Crystal & Case & Functional & P$_{min}$ (q = +1, E$_F$ at VBM), lowest principal value of the elastic dipole tensor P$_{ij}$ (P > 0 for expansion) [eV] & Intermediate principal value of the elastic dipole tensor (positive = expansive) for charge state +1, Fermi level at the VBM [eV] & P$_1$ in the +1 charge state for E$_F$ = E$_v$ (elastic dipole principal values ordered P$_1$ ≥ P$_2$ ≥ P$_3$, positive for dilatation of the crystal) [eV] \\
\hline
diamond cubic silicon & carbon–tin defect pair (C$_\text{i}$–Sn$_\text{Si}$), most stable geometry for each charge state & DD-r2SCAN & 1.2 & 13.9 & 22.9 \\